crystal  symmetry  case  theory  nucleus-to-nucleus film thickness excluding hydrogen atoms [angstrom]  shortest distance between non-H atoms [angstrom]
Sn2GeSi  I-42d  (110) surface, 8.6 Å film, hydrogen-capped  HSE06  6.419  2.583